Calculated properties

r2SCAN+U gives CoCu2SiO5 in C2/m a phonon mean free path at 50% cumulative lattice thermal conductivity at 300 K (BTE, r2SCAN+U) of 47.4 nm and a four-phonon scattering fraction for heat-carrying modes at 300 K from the Boltzmann transport equation with r2SCAN+U of 17.3 %.